Simulation summary

Calculations on the band of the Si-Ge stretch of GeH3 bonded to Si (mixed with the motion of the slab's own bonds; one mode per cell) at the reacting site after the step GeH4(g) → GeH3* + H* (at the two atoms of one dimer (bare Si and bare Si)) on clean Si0.5Ge0.5(001)-2×1 (cell covering 2.5 square nanometres) with r²SCAN+rVV10 (remark: the product may have lower forms) yield a ν̃_harm of 418 cm⁻¹. Calculations on SiH3Cl adsorbed on Si-terminated NiSi2(111) precovered with 2.6 dmap per nm² (1.54 nm² cell, dmap: 1-dimethylamino-2-propoxide) with r²SCAN+rVV10//rev-vdW-DF2 (remark: the same calculation in rev-vdW-DF2 missed its lab check on clean surfaces; an adsorbed state may be short-lived; the clean surface's cell may differ in width) yield an adsorption energy penalty vs. the clean surface (positive = weaker binding) of -0.26 eV.